At the HSE level, the carbon-magnesium pair (CN–MgB) in h-boron nitride (P63/mmc, #194) (at the measured lattice, charge +1, spin 1/2, about Cs symmetry, nucleus: B with 3 N at 1.44 Å, 1.44 Å from the atom with the most spin, mean of 2 alike) (remark: in a test radical the isotropic part was over 25% off the all-electron value) shows an isotropic ¹¹B hyperfine coupling constant of -7.98 MHz and a ¹¹B anisotropic hyperfine constant b (A∥ = a + 2b) of 4.48 MHz.

According to ωB97M-V/SMD//B3LYP-D4, the aqueous oxidation of the Ge-H bond of GeH(SiH3)2-H (a cluster model of SiGe) by H2O2 with HCl (3 further explicit waters, etchant at 1 mol/L, its parts already together, one-step oxidation) (remark: this method missed its lab check; the change with temperature is unreliable; B3LYP-D4 and ωB97M-V disagree, so the saddle may be misplaced; ωB97M-V's barriers for Ge and SiGe are far above those from measured etch rates) has a Δ‡G at 80 °C (greatest increase from the reactants or any preceding local minimum) of 138.3 kJ mol⁻¹ and a log₁₀(k_TST/s⁻¹) per bond (80 °C, [preassociated etchant] = 1 M) of -7.6.

At the HSE06 ΔSCF level, a C atom (bonded to 2 H at 1.08 to 1.10 Å and 2 Si at 1.95 to 1.98 Å; bonded to the added H; 0.7 Å into the amorphous SiO2 from the interface at the Si face (0001) of 4H-SiC) at interstitial H (charge +1; 1.1 Å into the amorphous SiO2 from the interface at the Si face (0001) of 4H-SiC) in a stack of SiO2/4H-SiC (polar faces) (remark: atoms' shifts narrowly missed their lab check; one small model of the interface) shows a C 1s core-level shift relative to the same atom in the defect-free structure of 0.50 eV.

At the HSE06 on r2SCAN geometries level, a Ga atom (bonded to 4 O; 3.97 Å from the defect) at an O vacancy (charge +2; the missing O was bonded to 2 Ga and 1 Zn; nearest metals Zn at 2.0 Å, Ga at 2.4 Å, Ga at 3.0 Å, Zn at 3.5 Å and In at 3.6 Å) in amorphous In-Ga-Zn oxide (In:Ga:Zn = 1:4:1) (remark: such values missed their lab check; a learned potential made the glass) shows a gallium-71 quadrupolar coupling C_Q of 24.7 MHz.

According to GGA-PBEsol, monoclinic (P21/c) HfO2 with C on 1.56% of the anion sites and compensating vacancies on 1.56% of the O sites (stress-free, Hf32CO62 cell) (remark: not checked against measurements) has a computed E_g (counting any defect levels) of 2.55 eV.

At the rev-vdW-DF2 level, an antiparallel bilayer of H-WTe2 on HfS2 sliding from AbC AcA to AbC BaB stacking (atomic planes listed from the bottom, A/B/C for anions, layers strained to share one in-plane unit cell) (remark: not checked against measurements; rough, as the gap is nearly or fully closed) shows a change in the electrostatic potential step (top vacuum minus bottom vacuum) of -17.0 mV and a 2D switchable OOP polarization (half the absolute change in dipole moment per area) of 0.075 pC/m.

At the r2SCAN on r2SCAN+rVV10 geometries level, 2H-stacked MoSe2 (P63/mmc) in which chlorine substitutes for 1.56% of the selenium atoms (impurity density 5.0×10²⁰ cm⁻³) (bulk layered, fixed cell of the undoped crystal (r2SCAN+rVV10), periodic neutral dopants, 3m site, SOC excluded) (remark: not checked against measurements; another form is close in energy, and other methods may prefer it; the mass is rough, as the band is strongly mixed) shows a band velocity at E_F normalised to the undoped value after correction for band folding by the dopant array of 0.90.

At the ωB97M-V//ωB97X-D3(BJ) level, gaseous MnCp(CO)2(PF3)⁻ (anion of: dicarbonyl(cyclopentadienyl)(trifluorophosphine)manganese) shows a 2S+1 (ground state) of 2.

According to HSE, the titanium-hydrogen pair (Ti_Hf–H_i) in baddeleyite-type hafnia (μ_tot(q = -1) = 0 μB, μ_tot(q = -2) = 1 μB, q = -2 in a metastable atomic configuration) (remark: one charge is never the lowest (negative U); the pair isn't bound at some charges; the host also self-traps holes; such barriers missed their lab check, and real ones can be far lower) has a Marcus hole-capture barrier, q = -2 of 2.10 eV.

According to r²SCAN, an N dangling bond (backed by two Si) with added OH near the interface of Si4O5N2 on Si(001) (within non-crystalline Si4O5N2, 4.5 Å from interface no. 2) (remark: one site in one model; the site was built around H, so may be tight; a lower structure may be missing; not checked against measurements) has a binding energy (positive if bound) relative to a free OH radical, Fermi level at the VBM of Si of 2.17 eV, a ΔE_b (positive if bound) vs. free •OH, E_F = (E_VBM + E_CBM)/2 of Si of 1.79 eV and a passivation energy relative to a free OH radical (positive for binding), E_F at the conduction-band edge of Si of 1.42 eV.

According to r2SCAN+rVV10, the band of the Hf-Cl stretch of Cl bonded to Hf (2 modes per cell) at the reacting site after the step O-H* + HfCl4 → O-HfCl3* + HCl on α-cristobalite SiO2(101) surface with 2.4 trimethylsiloxy and 2.4 OH groups per nm² (1.6 nm² per periodic cell) (remark: one of several forms of this termination; the product may have lower forms) has a mean length of the bonds involved in the stretch of 2.322 Å and an interatomic force constant along the bond axis, from the Cartesian Hessian of 14.5 eV/Å².

According to HSE06-D3(BJ)//r2SCAN+rVV10, the reaction Sn* + 4 F* + HI(g) → Sn vacancy + SnF3I(g) + HF(g) at a top Sn atom (originally bonded to 5 O and 1 F) on fluorine-terminated rutile SnO2(110) at 9.3 F nm⁻² (1.29 nm² slab cell) (remark: r2SCAN+rVV10 missed its lab check on which materials etch; sensitive to the slab's thickness) has a net reaction energy per atom removed of 4.88 eV.

According to ωB97M-V/C-PCM//B3LYP-D4, the aqueous-phase reaction between SiF3(NHCH3) and HF forming CH3(NH2) and SiF4 (1 M in pure H2O, no dissociation, no explicit solvent waters) (remark: checked against only a few measurements) has a change in Gibbs energy on reaction at 25 °C of -48.2 kJ mol⁻¹.

According to PBE0-D3(BJ) on r2SCAN+rVV10 geometries, the reaction Sr-O + H2 → Sr-H + H-O of one molecule with one Sr-O bond in amorphous SrTiO3 (at one 2.36 Å bond picked as typical, with the attacked Sr bonded to 8 O, and the leaving O to 1 Ti and 3 Sr at angles of 102°, 110° and 118° to the bond) (remark: barely checked against measurements; a learned potential made the glass; other bonds change too; probably about 0.2 eV too low, to judge by coupled cluster on molecules; the search is unsure in glasses with a metal; reducing the cations instead may be far more favourable; includes the molecule's move from another atom, where it may react more easily; the attacked bond doesn't fully break) has an E_act with respect to the molecule's most favorable state next to the bond of 1.50 eV.

At the DD-PBE0 on r2SCAN geometries level, interstitially incorporated Co in amorphous Ta2O5 (charge state 0, averaged over cells) (remark: not checked against measurements; a learned potential made the glass; charge or spin leaves the guest in some cells; an electronic state is unsure) shows an activation barrier for moving 10 Å from the ground-state site of 0.94 eV.

According to HSE06 ΔSCF on r2SCAN geometries, silver incorporated on the zinc sublattice (AgZn) in zinc-blende ZnSe (charge -1, atom: Zn with 4 Se at 2.40 to 2.47 Å, 4.0 Å from the defect) (remark: such values missed their lab check, which had only other elements) has a Zn 2p core-level shift relative to the perfect crystal of -0.42 eV.